Computed values

With HSE06, we obtain for a neutral Se_S center (site 1 of 6) in Zn3Cd4S6Se [R3m] (42-site supercell) a calculated largest Eg near the Fermi energy of 1.748 eV and a calculated energy gap between occupied and unoccupied states of 1.748 eV. With PBE0, we obtain for Hg10SSeTe8 [P1] (remark: doubtful: the k-mesh, or the interpolation on it, may be too coarse) a calculated largest Eg near the Fermi energy of 0.518 eV and a calculated energy gap between occupied and unoccupied states of 0.518 eV. Calculations on a Ni_Si center in CdI2-type SiS2 [P-3m1] (sublattice concentration 1/9) with DD-RSH-CAM yield a calculated largest Eg near the Fermi energy of 2.187 eV and a calculated energy gap between occupied and unoccupied states of 2.187 eV. Calculations on SnKF3 [R-3] with LDA yield a calculated largest Eg near the Fermi energy of 3.710 eV and a calculated energy gap between occupied and unoccupied states of 3.710 eV. Calculations on a neutral Cu interstitial in BaTlO6I [P312] (27-atom cell) with DD-RSH-CAM (remark: doubtful: a label or description may not fit the structure that was computed) yield a calculated largest Eg near the Fermi energy of 3.618 eV and a calculated energy gap between occupied and unoccupied states of 3.618 eV. Calculations on a neutral v_S center (site 6 of 8) in Zn4Hg3CdS8 [P3m1] (48-site supercell) with r2SCAN0 yield a calculated largest Eg near the Fermi energy of 2.003 eV and a calculated energy gap between occupied and unoccupied states of 2.003 eV. With HSE06, we obtain for V2MnBaLi2O8 [P-3] a calculated largest Eg near the Fermi energy of 3.382 eV, a calculated energy gap between occupied and unoccupied states of 3.382 eV and a largest on-site spin moment of 4.381 μB. With r2SCAN, we obtain for a Cl_O center (next to 2 Sc) in ScLa3O6 [Amm2] (sublattice concentration 1/18) a calculated largest Eg near the Fermi energy of 3.762 eV and a calculated energy gap between occupied and unoccupied states of 0.209 eV.